| Crystal | Symmetry | System | Method | Remark | Result |
|---|---|---|---|---|---|
| HfZrO4 | Pc | Al on Zr's site, polar orthorhombic phase, Hf and Zr in alternate (001) planes, charge 0, spin 1/2, about C1 symmetry | DD-PBE0 on HSE06 geometries | a lower, rearranged state exists | total spin population on the Al atoms -0.01 electrons; total spin population on the Hf atoms -0.01 electrons; total spin population on the O atoms 1.03 electrons; total spin population on the Zr atoms -0.01 electrons |
| [SbCl2(OH)2]⁻ dissolved in water | - | four-coordinate seesaw, total spin 0 | B3LYP-D4/C-PCM with no outer waters | - | O–H bond length for the most positively charged H 0.973 Å; zero-point vibrational energy 71.2 kJ mol⁻¹; Sb coordination number 4 |
| Co(tmeda)Cl2* + Al(CH3)2Cl* → Co(tmeda)Cl* + Al(CH3)2Cl2* on the Al/Co-terminated CoAl(110) surface | - | tmeda: tetramethylethylenediamine | harmonic transition-state theory on optB88-vdW//rev-vdW-DF2 | the same calculation in rev-vdW-DF2 missed its lab check on barriers; a bond is so stretched that an adsorbate may be little more than its pieces; a pose with a barely broken bond is lower; close to its periodic image, so may depend on the cell's size; only an estimate, as no saddle converged; further bonds break past the saddle | log10 of the reverse rate constant in s⁻¹ at 300 °C, per site at unit coverages -1.9 |
| the gas-phase reaction AsCl2(NEtMe) → AsCl2 + NEtMe | - | - | ωB97M(2)//PBE0-D3(BJ) | not checked against measurements | bond strength as the dissociation enthalpy at T = 298 K 260.6 kJ mol⁻¹ |
| gas-phase reaction e + TaH2F → TaHF + H⁺ + 2e | - | - | ωB97M-V//ωB97X-D3(BJ) | not checked against measurements; a ground state's spin is unsure | 0 K thermochemical threshold energy 16.81 eV |
| decomposition of surface-bound CCCC to 2 surface-bound C2 fragments on nickel/silicon-terminated NiSi(111) | - | - | RPBE//rev-vdW-DF2 | not checked against measurements | energy of reaction with all species adsorbed separately -0.17 eV |
| initially clean RuAl(110) after adsorption of 8.0 Cl atoms per nm² | - | 1.00 nm² surface cell | r2SCAN+rVV10 | r2SCAN+rVV10's magnetism here may be an artefact | mean Bader charge (added Cl bonded to 1 Al and 2 Ru) -0.65 e; mean Cl-Ru bond length (added Cl bonded to 1 Al and 2 Ru) 2.525 Å; mean Cl-Al bond length (added Cl bonded to 1 Al and 2 Ru) 2.310 Å |
| bare NiAl (110) substrate | - | N atom (bonded to 2 C and Si, and to Al of the surface; one of 2 alike) of intact adsorbed SiH(NMe2)3, adsorption density 1.08 nm⁻² | r2SCAN ΔSCF on r2SCAN+rVV10 geometries | not checked against measurements; at best metastable, as a reacted form is lower | initial-state part of the N 1s shift (relative to N bonded to 2 C and Si in gaseous SiH(NMe2)3, after adding the adsorbate-free surface's work function) 3.16 eV |
| β-Si3N4(0001) with 6.0 NH2 and 6.0 NH per nm² | - | etch step (*N)2(*NH)Si(CH3) + HF(g) → (*N)2SiF(CH3)···*NH2 (HF adding across the Si-N back bond (to *NH)), 1.50 nm² cell | r2SCAN+rVV10 | charges from the smooth valence density | AIM atomic charge of the reacting Si at the TS geometry 3.00 e; AIM atomic charge of the reacting N at the TS geometry -1.85 e; AIM atomic charge of the reacting F at the TS geometry -0.84 e; AIM atomic charge of the reacting H at the TS geometry 0.54 e |
| CH3N(C)CH2CHCH2 adsorbed on Ni(111) | - | - | rev-vdW-DF2 | - | Bader charge on the adsorbate (net) -0.41 e; change in work function due to adsorption of one adsorbate per 0.85 nm² -1.52 eV; largest harmonic frequency of the adsorbed species 3039 cm-1 |
| bare Ir(111) | - | B atom (bonded to 3 H, and to 3 Ir of the surface) of intact adsorbed BH3, coverage 0.98 per nm² | r2SCAN+rVV10 | at best metastable, as a reacted form is lower | minimum B–H bond length 1.33 Å; B-H bond length (max) 1.34 Å; shortest B–Ir_surf bond distance 2.11 Å; largest B(adsorbate)–Ir(surface) bond distance 2.12 Å; height along the surface normal, measured from the adsorbate-free slab's topmost heavy atom 1.4 Å |
| reaction Ru(CO)(N2)(g) + e⁻ → Ru(CO)(g) + N2⁺(g) + 2e⁻ | - | - | B2GP-PLYP-D3(BJ)//ωB97X-D3(BJ) | not checked against measurements | 0 K thermochemical threshold energy 16.48 eV |
| MeOH adsorbed on Si(111), with one CH3 on each top Si atom | - | coverage 0.87 per nm², intact | r2SCAN+rVV10 | not checked against measurements | electronic adsorption energy ΔE_ads, exothermic negative -0.20 eV |
| H at an interstitial site in amorphous In-Ga-Zn oxide (In:Ga:Zn = 2:1:1 at. ratio) | - | EF at CBM, ½H2 as reference state, 171-atom structure no. 7 | DD-PBE0 | a learned potential made the glass; not checked against measurements; includes a lasting rearrangement of the glass | formation energy of a hydroxyl with two nearby trapped electrons at the most stable site in charge state -1 -0.51 eV |
| cubic boron monoarsenide | F-43m, cubic | vacancy on the As sublattice, q = +1, no scattering by free electrons or holes | PBEsol (partly with r2SCAN force constants) + T-matrix and Boltzmann transport | the same calculation in r2SCAN missed its lab check on dopants that give free carriers; from a small supercell, whose images affect the defect strongly; a lower structure may have been missed; this charge state may not be the stable one | lattice contribution to the thermal conductivity at 300 K with 1 × 10¹⁷ defects per cm³ 1210 W/mK; κL at 300 K with 1 × 10¹⁸ defects/cm³ 928 W/mK; lattice thermal conductivity at 300 K for a defect concentration of 1 × 10¹⁹ cm⁻³ 341 W/mK; lattice thermal conductivity κL (300 K, 1e20 defects/cm³) 92.9 W/mK |
| non-crystalline SiO2 with free OH at an areal density of 1.4 nm⁻² | - | etch step (*O)3Si(OH) + HF(g) + H2O(g) → (*O)3SiF + H2O(g) + H2O(g) (HF replacing OH, with H2O as the proton's relay), Si site with initial Si-O bond lengths of 1.62, 1.64, 1.64 and 1.66 Å, cleavage of the 1.62 Å bond, 1.45 nm² surface cell | r2SCAN+rVV10 | one patch of a glass that a learned potential made; one site of one small amorphous model; the surface is metastable, as it has a lower form | energy of the highest occupied state of the initial slab, referenced to vacuum -8.00 eV; vacuum-aligned LUMO level of the starting slab -2.21 eV |
| a free-standing (010) film of 5 cation layers cut from non-polar orthorhombic (Pbcn) ZrO2 | - | indexed on a 5.0 × 5.6 × 5.2 Å cell, bare | r2SCAN on r2SCAN+rVV10 geometries | not checked against measurements; the Pbcn crystal isn't quite a minimum; it may have no barrier to the lower form; only metastable | surface energy (mean of both faces) 2.59 J m⁻²; energy with respect to the bulk monoclinic (P21/c) phase 969.4 meV per cation; magnitude of the vacuum potential step across the slab 0.03 eV |
| magnesium monoxide (MgO) | Fm-3m, cubic | substitutional Cd impurity at the Mg site, most favourable atomic arrangement for each defect charge | HSE06 | the supercell may bias an open shell's anisotropy; not checked against measurements | formation energy change ΔE_form at the VBM for defect charge +1 and a -1.5% hydrostatic change in cell volume 134 meV; formation energy change ΔE_form at the VBM for defect charge +1 and a +1.5% hydrostatic change in cell volume -129 meV; formation energy relative to the unstrained crystal at -2% biaxial strain in the (001) plane, most stable orientation, defect charge +1, Fermi energy at the valence band edge 225 meV; formation energy relative to the unstrained crystal at +2% biaxial strain in the (001) plane, most stable orientation, defect charge +1, Fermi energy at the valence band edge -238 meV; ΔE_form (-1% strain, uniaxial stress ∥ [110], q = +1, EF at VBM, most stable orientation) 70 meV; ΔE_form (+1% strain, uniaxial stress ∥ [110], q = +1, EF at VBM, most stable orientation) -22 meV |
| pair of neutral Sc and Au atoms in vacuum | - | lowest-energy electronic solution found, vs. two non-interacting atoms | scalar-relativistic ωB97M-V | not checked against measurements | E_int at R = 0.7 Å 708.0 eV; E_int at R = 0.8 Å 414.4 eV; E_int at R = 0.9 Å 250.6 eV; E_int at R = 1 Å 155.8 eV; E_int at R = 1.1 Å 98.56 eV; E_int at R = 1.2 Å 62.88 eV |
| gas-phase dissociative electron attachment e⁻ + HfCp2F → HfCp2 + F⁻ | - | - | ωB97M-V//ωB97X-D3(BJ) | not checked against measurements; a ground state's spin is unsure | 0 K thermochemical threshold energy 3.55 eV |
| pair of neutral H and Ge atoms in vacuum | - | lowest-energy electronic solution found, vs. two non-interacting atoms | scalar-relativistic CCSD(T) | not checked against measurements | E_int at R = 0.05 Å 6268.3 eV; E_int at R = 0.07 Å 3936.0 eV; E_int at R = 0.1 Å 2314.1 eV; E_int at R = 0.125 Å 1620.7 eV; E_int at R = 0.15 Å 1186.7 eV; E_int at R = 0.2 Å 684.9 eV |
| three-step thermal ALD of Mo3Si with MoOCl4, Si2Cl6 and H2 pulses, in that order, on Si-terminated Mo3Si(110) | - | doses: 10 Pa for 2 s then 100 Pa for 10 s then 100 Pa for 10 s, with 5 s purges | a mean-field microkinetic model on optB88-vdW//rev-vdW-DF2 (worse than guessing on published processes) | this model missed its lab check; some by-products' volatility is assumed; saturation is unsure, as dense layers rebuild the surface; no growth of Mo3Si, with solid SiO2 favoured; that may be false, as this functional puts deposition too far uphill | net Mo deposition per ALD cycle at 100 °C 0.00 atoms/nm²; net Si deposition per ALD cycle at 100 °C 0.00 atoms/nm²; net Mo deposition per ALD cycle at 200 °C 0.00 atoms/nm²; net Si deposition per ALD cycle at 200 °C 0.00 atoms/nm² |
| MgO/BeO superlattice (rock salt, (111) orientation) | - | layers 3 and 1 cation planes thick, unstressed C2/m cell, pseudo-cubic axes ordered a ≤ b ≤ c | PBEsol on r2SCAN+rVV10 geometries | this method missed its lab check; the rock-salt cell is probably only metastable | ε∞,aa 3.13; ion-clamped dielectric constant along b 3.17; optical permittivity ε∞ along c 3.17 |
| 3-atom Pd cluster on a single sheet of h-BN | - | lowest total energy among the structures sampled, no cluster-surface reaction | r2SCAN+rVV10 | this method missed its lab check; this method wrongly makes the bulk metal magnetic | ΔE per atom relative to bulk metal 2.54 eV |
| reaction NHF2⁺(g) → NF2(g) + H⁺(g) | - | - | ωB97M-V//ωB97X-D3(BJ) | not checked against measurements | energy change on dissociation at 0 K 5.42 eV |
| clean (100) surface of TiN | - | reaction [C2H5O]* + Hf(NMe2)4 → NMe2* + [C2H5O]Hf(NMe2)3 (Hf(NMe2)4 = tetrakis(dimethylamido)hafnium) at a full inhibitor layer of ethanol (bound by EtOH → C2H5O* + ½ H2; 6.7 per nm²), less one molecule per cell,, 1.78 nm² supercell | r2SCAN+rVV10 | - | QTAIM charge of the reacting Ti atom at the transition state 1.99 e; QTAIM charge of the reacting O atom at the transition state -1.22 e; QTAIM charge of the reacting Hf atom at the transition state 2.47 e; QTAIM charge of the reacting N atom at the transition state -1.18 e |
| Hf0.5Zr0.5O2:Ga (Pca2₁, 6.25% cation-site substitution, 1.56% of O sites vacant for charge balance) | - | ε_biax = -1%, (111) film, one Hf15Zr15Ga2O63 SQS, monodomain, axes: 1 long, 3 along P (P = 0 in fluorite) | r²SCAN | not checked against measurements | piezoelectric charge constant d33,f of a clamped film, perpendicular to the film plane -9.34 pm/V |
| threefold-coordinated Si atom with one dangling bond and three N neighbours, near the interface between Si3N4 and the polar faces of GaN | - | 1.0 Å into the amorphous Si3N4 from interface 2, the N face, (000-1), of GaN against Si3N4, total charge 0, reaction: Si• + H2O → Si-OH + H | HISS | one path at one site in one model; the released atom ends up bonded, not free; not checked against measurements | forward barrier height 0.55 eV |
| Pd2Al3 | P-3m1, trigonal | vacancy on the Pd sublattice | LAK + defect scattering theory | not checked against measurements | isotropic average of the dilute-limit defect resistivity per at.% 7.73 μΩ cm per at.% |
| Ge(100)-(2×1) surface made up of H–Ge–Ge–OH dimers with all OH groups on one side of the row | - | band of the scissor of CH2 bonded to C and N (mixed with the antisymmetric deformation of CH3 bonded to C; antisymmetric deformation of CH3 bonded to N; 3 modes per cell) at the reacting site after the step O-H* + Hf(NEtMe)4 → O-Hf(NEtMe)3* + HNEtMe, cell area 1.3 nm² | GGA-PBEsol | not checked against measurements; the product may have lower forms; rough, from few k-points | IR intensity per cell summed over both in-plane directions 14 km/mol |
| (10-10) surface of GaN with one NH2 group bound to each outermost gallium atom and one hydrogen atom to each outermost nitrogen atom | - | - | HSE06 ΔSCF on r2SCAN+rVV10 geometries | its lab check passed, but had no case like this | nitrogen 1s ionisation energy (interior line, approx. 6 Å below the surface, relative to vacuum, calibrated against a single measured line) 401.18 eV |
| electron-impact ion-pair formation from gas-phase YBr2(NH2) yielding YBr2⁺ and NH2⁻ | - | - | B2GP-PLYP-D3(BJ)//ωB97X-D3(BJ) | not checked against measurements | 0 K thermochemical threshold energy 10.17 eV |